DFT results

compound  symmetry  system  functional  remark  result
Hf4N3  I4/mmm  -  r2SCAN  -  first (lowest) plasmon energy 16.20 eV; bandwidth of hyperbolic dispersion 0.00 eV
half-Heusler HfPdSn  F4̄3m, no. 216  -  r2SCAN  -  h⁺ polaron eff. mass 0.66 m0
Ba₃Ga₂Sb₄  C2/m, no. 12  electrons as charge carriers  HSE06 + spin-orbit coupling  -  Seebeck coefficient at 600 K and a carrier concentration of 1e+19 cm⁻³ -4 μV/K
RhRuV₂  Amm2, no. 38  -  r2SCAN  -  magnon bandwidth 174 meV; magnon stiffness 972 meV Å²; micromagnetic exchange stiffness 1.4 pJ/m
Ni6Rh5Cu  Cmmm  -  r²SCAN + spin-orbit coupling  -  copper orbital moment m_orb for S ∥ c 0.002 μB
La3IrPd  C2/m  193Ir Mössbauer spectrum  r2SCAN  -  iridium quadrupole splitting Δ -1.89 mm/s; main component Vzz of the EFG tensor at Ir -11.3 ×10²¹ V/m²; electric field gradient asymmetry η at the iridium nucleus 0.74
chalcopyrite As₂BeSn  -  antisite arsenic on the tin sublattice  HSE06  -  (+1/0) defect level above the top of the valence band 0.64 eV; (+1/0) defect level below the bottom of the conduction band 0.69 eV; (0/-1) defect level above the top of the valence band 0.97 eV; (0/-1) defect level below the bottom of the conduction band 0.37 eV
Au₂Cs₃I₇  I4/mmm, no. 139  Au-197 Mossbauer data  r²SCAN+rVV10  -  gold quadrupole splitting Δ -0.21 mm/s
BiIrTe  P2₁/c, no. 14  -  r²SCAN+rVV10  -  Ir quadrupolar coupling constant CQ (absolute value) 120 MHz; frequency of the uppermost Ir NQR line 65.5 MHz
SrNb2O6  P21/c  Nb on Sr's site, in the growth that favours it most  r²SCAN with HSE06 band edges  further charges may be stable  defect formation energy at mid-gap -2.06 eV
AuMn₂Rh  Pmmm, no. 47  Au-197 Mossbauer data  r2SCAN  -  gold quadrupole splitting Δ -1.82 mm/s; main component Vzz of the EFG tensor at Au -16.4 ×10²¹ V/m²; electric field gradient asymmetry η at the gold nucleus 0.56
hollandite-type MnO₂  -  -  r²SCAN + spin-orbit coupling  -  magnetic anisotropy energy density -0.057 MJ/m³; MAE -0.012 meV per magnetic atom
Bi₂IrZr₆  P6̄2m, no. 189  Ir-193 Mossbauer data  r2SCAN  -  iridium quadrupole splitting Δ 6.49 mm/s; main component Vzz of the EFG tensor at Ir 42.1 ×10²¹ V/m²; electric field gradient asymmetry η at the iridium nucleus 0.00
CuIrTi₆  I4/mmm, no. 139  -  r2SCAN  -  main component Vzz of the EFG tensor at Ir -15.9 ×10²¹ V/m²; electric field gradient asymmetry η at the iridium nucleus 0.00; Ir quadrupolar coupling constant CQ (absolute value) 315 MHz; frequency of the uppermost Ir NQR line 157 MHz
AlFeLa₂O₆  R3̄, no. 148  -  r²SCAN + spin-orbit coupling  -  mL(Fe) with the spin axis along [1 0.92 0] 0.016 μB; mL(Fe) with the spin axis along [−0.76 1 0.27] 0.016 μB
AlNiPdPt  Pmmm, no. 47  -  r²SCAN + spin-orbit coupling  -  magnetic anisotropy energy density 1.23 MJ/m³; MAE 0.41 meV per magnetic atom
AuFeLa₃  C2/m, no. 12  Au-197 Mossbauer data  r2SCAN  -  gold quadrupole splitting Δ -2.42 mm/s; main component Vzz of the EFG tensor at Au -22.5 ×10²¹ V/m²; electric field gradient asymmetry η at the gold nucleus 0.29
Ba6RhPtAu  P-31c  197Au Mössbauer spectrum  r2SCAN  -  gold quadrupole splitting Δ -0.23 mm/s; main component Vzz of the EFG tensor at Au -2.12 ×10²¹ V/m²; electric field gradient asymmetry η at the gold nucleus 0.00
double perovskite Ba₂MoO₆Zn  -  europium atom occupying a barium lattice site, under the most favorable growth conditions for the defect  r²SCAN with HSE06 band edges  further charges may be stable  defect formation energy of the +1 charge state for EF at the valence band edge -1.42 eV; defect formation energy of the 0 charge state for EF at the valence band edge 0.67 eV
Al₁₄Fe₃Y₂  P6₃/mmc, no. 194  -  r2SCAN  -  Bader partial charge averaged over Fe sites -4.76 e; Bader partial charge averaged over Al sites 0.80 e
Al₄C₆Zr₃  R3̄m, no. 166  electrons as charge carriers  r²SCAN + spin-orbit coupling  The undoped crystal's own electrons and holes change the coefficient by 10 μV/K or more up to 10²¹ per cm³ at 300 K, up to 10²¹ at 600 K and up to 10²¹ at 900 K, and the second set's often at heavier doping and lower temperature too. Those values, of which some even have their sign reversed, hang on the overlap, and on giving electrons and holes the same relaxation time. r2SCAN can close a real gap. HSE06 gives these bands no gap  Seebeck coefficient at 900 K and a carrier concentration of 1e+20 cm⁻³ 4 μV/K
Ba₄OP₂  Cmce, no. 64  electrons as charge carriers  HSE06 + spin-orbit coupling  -  max. power factor/τ (Seebeck magnitude ≥ 100 μV/K, T = 900 K) 16 ×10¹⁰ W/(m K² s)
amorphous Al0.7Sr0.3O1.35 on 4H-SiC  -  -  r2SCAN  a learned potential made the glass  volumetric mass density of the gate dielectric 3.333 g/cm^3; high-frequency dielectric constant of the insulator 2.696
C₂₀H₁₄I₂N₄O₂  P1̄, no. 2  -  r²SCAN+rVV10 shifted to the HSE06 gap  -  Abbe number Vd 9.4
a-Ca₀.₉Sc₀.₁O₁.₀₅/silicon interface  -  -  r2SCAN  a learned potential made the glass; this method failed its lab check  volumetric mass density of the gate dielectric 3.019 g/cm^3; high-frequency dielectric constant of the insulator 3.414
Co₃Mo₂Rh₃  P6̄m2, no. 187  -  r²SCAN + spin-orbit coupling  -  orbital moment μL of Rh for spins parallel to the a axis 0.006 μB
Be5Te3Se2  I-4m2  -  r²SCAN + spin-orbit coupling  -  σ/τ (undoped, 900 K) 1.2e-05 ×10¹⁸ per Ω m s
FeGa₆La  P4/mmm, no. 123  -  r²SCAN + spin-orbit coupling  -  lanthanum orbital moment m_orb for S ∥ c 0.000 μB; iron orbital moment m_orb for S ∥ c 0.044 μB; orbital moment μL of La for spins parallel to the a axis -0.004 μB
ferroelectric Bi₂Nb₂O₉Sr  -  vacant oxygen site, 4a site (0, 0.3, 0.46), most favorable growth conditions for the defect  r²SCAN with HSE06 band edges  further charges may be stable  defect formation energy of the +1 charge state for EF at the valence band edge -0.69 eV
silica(0001) (quartz structure) covered by thallium(0001)  -  -  r²SCAN+rVV10  -  equilibrium interface separation deq 3.28 angstrom
Mg₈PtSn₂  Immm, no. 71  -  r2SCAN  -  main component Vzz of the EFG tensor at Pt -8.93 ×10²¹ V/m²; electric field gradient asymmetry η at the platinum nucleus 0.69
AsInO₃  R3m, no. 160  p-type transport  HSE06 + spin-orbit coupling  -  Seebeck coefficient at 600 K and a carrier concentration of 1e+18 cm⁻³ 842 μV/K; Seebeck coefficient at 600 K and a carrier concentration of 1e+19 cm⁻³ 644 μV/K; Seebeck coefficient at 600 K and a carrier concentration of 1e+20 cm⁻³ 446 μV/K; Seebeck coefficient at 600 K and a carrier concentration of 1e+21 cm⁻³ 249 μV/K